Simulation summary

| formula | space group | functional | remark | lowest zone-center optical phonon frequency (negative if imaginary) [1/cm] |
|---|---|---|---|---|
| rhombohedral Al<sub>2</sub>CTe | No. 160 | SevenNet-l3i5 (machine-learned potential) | - | 97.30 |
| trigonal GaMoSi | No. 153 | DFT (PBE) | - | 108.7 |
| monoclinic AgAuPt<sub>2</sub> | No. 12 | PET-OMAD-S (machine-learned potential) | - | 68.85 |
| monoclinic CoIrGeSi | No. 4 | DFT (PBEsol) | - | 84.08 |
| CuFeOSe | P3m1 | PET-OMat-S (machine-learned potential) | not the ground state | 46.92 |
| monoclinic Sb<sub>4</sub>S<sub>3</sub>Te<sub>3</sub> | No. 8 | DFT (PBEsol) | - | 24.64 |
| rhombohedral SnZnAsSb | No. 160 | PET-MAD-S 1.6 (machine-learned potential) | - | 42.23 |
| hexagonal Cu<sub>5</sub>W | No. 182 | PET-OMat-S (machine-learned potential) | - | 50.91 |